* Sr3YCr2O8 (space group P1): r2SCAN+U and HSE06 effective e33 along the optimum direction 0.73 C/m², largest longitudinal piezoelectric modulus d 3.7 pC/N, max. piezo charge constant d (shear mode) 6.0 pC/N, magnitude of the piezoelectric charge constant under hydrostatic pressure 3.0 pC/N, highest longitudinal piezoelectric coefficient g 20.4 mV m/N, highest thickness coupling coefficient k_t² 1.3 %
* SrAl2O(BO3)2 (space group R32): r2SCAN meta-GGA effective e33 along the optimum direction 0.39 C/m², largest longitudinal piezoelectric modulus d 3.6 pC/N, max. piezo charge constant d (shear mode) 10.5 pC/N, magnitude of the piezoelectric charge constant under hydrostatic pressure 0.0 pC/N, highest longitudinal piezoelectric coefficient g 64.9 mV m/N, highest thickness coupling coefficient k_t² 1.5 %
* CsClO3 (cesium chlorate) (space group R3m): r2SCAN meta-GGA effective e33 along the optimum direction 0.14 C/m², largest longitudinal piezoelectric modulus d 6.3 pC/N, max. piezo charge constant d (shear mode) 11.3 pC/N, magnitude of the piezoelectric charge constant under hydrostatic pressure 5.2 pC/N, highest longitudinal piezoelectric coefficient g 133 mV m/N, highest thickness coupling coefficient k_t² 1.5 %
* Sr3Ga3Ge2TaO14 (space group P321): r2SCAN meta-GGA effective e33 along the optimum direction 0.36 C/m², largest longitudinal piezoelectric modulus d 4.4 pC/N, max. piezo charge constant d (shear mode) 8.8 pC/N, magnitude of the piezoelectric charge constant under hydrostatic pressure 0.0 pC/N, highest longitudinal piezoelectric coefficient g 41.8 mV m/N, highest thickness coupling coefficient k_t² 0.8 %
* MnGa2Se4 (space group I-42m): r2SCAN and PBEsol+U effective e33 along the optimum direction 0.06 C/m², largest longitudinal piezoelectric modulus d 1.3 pC/N, max. piezo charge constant d (shear mode) 3.0 pC/N, magnitude of the piezoelectric charge constant under hydrostatic pressure 0.0 pC/N, highest longitudinal piezoelectric coefficient g 13.8 mV m/N, highest thickness coupling coefficient k_t² 0.0 %
* ordered GaSb0.5P0.5 (space group P-4m2): r2SCAN+rVV10 and r2SCAN effective e33 along the optimum direction 0.29 C/m², largest longitudinal piezoelectric modulus d 2.7 pC/N, max. piezo charge constant d (shear mode) 4.9 pC/N, magnitude of the piezoelectric charge constant under hydrostatic pressure 0.0 pC/N, highest longitudinal piezoelectric coefficient g 20.9 mV m/N, highest thickness coupling coefficient k_t² 0.5 %
* Ag2CdGeTe2Se2 (space group C2): r2SCAN+rVV10 and r2SCAN effective e33 along the optimum direction 0.24 C/m², largest longitudinal piezoelectric modulus d 6.5 pC/N, max. piezo charge constant d (shear mode) 12.2 pC/N, highest longitudinal piezoelectric coefficient g 54.7 mV m/N, highest thickness coupling coefficient k_t² 0.8 %, maximum thickness-shear electromechanical coupling coefficient k² 1.9 %
* ordered Mg0.5Hg0.25Zn0.25Se (space group I-42m): r2SCAN+rVV10 and r2SCAN effective e33 along the optimum direction 0.26 C/m², largest longitudinal piezoelectric modulus d 4.9 pC/N, max. piezo charge constant d (shear mode) 9.1 pC/N, magnitude of the piezoelectric charge constant under hydrostatic pressure 0.0 pC/N, highest longitudinal piezoelectric coefficient g 54.4 mV m/N, highest thickness coupling coefficient k_t² 0.8 %
* Ba5Ir2O10 (space group C2221): PBEsol+U effective e33 along the optimum direction 0.08 C/m², largest longitudinal piezoelectric modulus d 1.3 pC/N, max. piezo charge constant d (shear mode) 3.5 pC/N, magnitude of the piezoelectric charge constant under hydrostatic pressure 0.0 pC/N, highest longitudinal piezoelectric coefficient g 5.5 mV m/N, highest thickness coupling coefficient k_t² 0.0 %
* La3Y5O12 (space group P1): r2SCAN meta-GGA effective e33 along the optimum direction 0.20 C/m², largest longitudinal piezoelectric modulus d 1.2 pC/N, max. piezo charge constant d (shear mode) 1.8 pC/N, magnitude of the piezoelectric charge constant under hydrostatic pressure 0.6 pC/N, highest longitudinal piezoelectric coefficient g 9.1 mV m/N, highest thickness coupling coefficient k_t² 0.1 %
* YAlCO (space group P63mc): r2SCAN meta-GGA effective e33 along the optimum direction 1.98 C/m², largest longitudinal piezoelectric modulus d 9.8 pC/N, max. piezo charge constant d (shear mode) 10.9 pC/N, magnitude of the piezoelectric charge constant under hydrostatic pressure 1.9 pC/N, highest longitudinal piezoelectric coefficient g 64.2 mV m/N, highest thickness coupling coefficient k_t² 9.6 %
* Sc4C3 (space group I-43d): r2SCAN meta-GGA effective e33 along the optimum direction 1.51 C/m², largest longitudinal piezoelectric modulus d 11.5 pC/N, max. piezo charge constant d (shear mode) 19.9 pC/N, magnitude of the piezoelectric charge constant under hydrostatic pressure 0.0 pC/N, highest longitudinal piezoelectric coefficient g 23.7 mV m/N, highest thickness coupling coefficient k_t² 2.3 %